Computed values

C$_{4}$MoSi$_{2}$Zr (No. 156), P3m1 ordered phase, 10% dissimilar pairs / r2SCAN+D3(BJ)-ATM / E$_{form}$ 0.0 eV per atom
Sc2Ti2BiSb (Cmcm) / r2SCAN+SOC (remark: doubtful: it includes the strain energy of another functional's geometry) / relative energy E$_{rel}$ (reference: I4mm ordering) 3.195 meV atom⁻¹
Ni$_{7}$W$_{6}$ (No. 166), biaxially strained by +1% in the (0001) plane / DFT (r2SCAN) / strain component in the direction normal to (0001) -0.664 %
C$_{2}$InMgZr$_{4}$ (No. 187) / DFT (PBEsol) / average volume per atom 18 Å³/atom
NaInSb (P1) / DFT (r2SCAN) / average volume per atom 31 Å³/atom
MgY2 (I4/mmm) / hybrid DFT (HSE06) / C$_{13}$ 29.45 GPa / C$_{33}$ 61.56 GPa / C$_{44}$ 47.19 GPa / VRH Poisson's ratio 0.191 / polycrystalline longitudinal elastic wave velocity v$_{l}$ 4.819 km s⁻¹ / shear sound speed (polycrystalline) 2.978 km s⁻¹
Pt$_{3}$Se$_{7}$TeZr (No. 156), under 1 GPa pressure / r2SCAN+rVV10 / average volume per atom 22 Å³/atom
Hf2NbGa (Cmcm) / PET-OMat-S (machine-learned potential) / lowest optical phonon frequency at Γ (imaginary shown as negative) 67.12 cm⁻¹
In$_{3}$Ni$_{4}$SbSn$_{2}$ (No. 156), biaxially strained by -3.6% in the (0001) plane / r2SCAN-L / density of electronic states g(E) within roughly 0.2 eV on either side of the Fermi level 0.360 states/eV per atom
α-carbon tetrafluoride (No. 15) / r2SCAN+D4 / computed band gap 10.5 eV
C$_{10}$H$_{10}$Cl$_{4}$N$_{2}$Pt (No. 12), under 3 GPa pressure / r2SCAN+D3(BJ) / lowest optical phonon frequency at Γ (imaginary shown as negative) 67.40 cm⁻¹
Al$_{2}$Mo$_{5}$Ti (No. 115) / SCAN / E$_{form}$ -0.3 eV per atom
Br$_{2}$CrFGa (No. 123), without spin polarization / DFT (LDA) / density of electronic states g(E) within roughly 0.4 eV on either side of the Fermi level 1.391 states/eV per atom
Ti2Cu3Ag3 (Pmm2), +2.4% biaxial strain in the (001) plane / EAM (force field) / average volume per atom 16 Å³/atom
Ga$_{2}$Hf$_{2}$Nb (No. 127), constrained to the Ta$_{2}$NbGa$_{2}$ lattice / PET-OMat-S (machine-learned potential) / K$_{0}$ 196 GPa
Sr4ZnO5 (I4), on the lattice of Ca4ZnO5 / hybrid DFT (HSE06) / computed band gap 4.8 eV
CdPb$_{5}$Se$_{6}$ (No. 164), under 2 GPa pressure / PBE0-1/3 / computed band gap 1.6 eV
BaPbS$_{6}$Ta$_{2}$ (No. 123) / DFT (PBEsol) / K$_{0}$ 101 GPa
Cl$_{6}$SnZn (No. 148), biaxially strained by +1.5% in the (0001) plane / PET-OMat-S (machine-learned potential) / strain energy E$_{s}$ 1.199 meV atom⁻¹ / direction-averaged in-plane stress σ$_{ip}$ (positive for tension) 0.500 GPa
PuIr3B2 (P6/mmm), +1.6% biaxial strain in the (0001) plane / DFT (r2SCAN) / computed band gap 0.0 eV
MnCu2Ga (Fm-3m), started as I4/mmm / LDA+SOC / density of electronic states g(E) within roughly 0.2 eV on either side of the Fermi level 0.359 states/eV per atom / maximum spin magnetic moment on a single atom 3.311 Bohr magnetons / magnitude of the largest atomic orbital magnetic moment 0.006 Bohr magnetons
CrN$_{2}$Ti (No. 8) / DFT (PBEsol) / mean distance between the titanium site and the 6 closest atoms 2.113 Å
ScHfNO2 (I212121) / sX-LDA / computed minimum direct energy gap 3.648 eV / hole eff. mass (directional harmonic avg.) 0.873 m_0
BiSbTa$_{2}$Ti$_{2}$ (No. 107) / DFT (r2SCAN) / density of electronic states g(E) within roughly 0.2 eV on either side of the Fermi level 0.559 states/eV per atom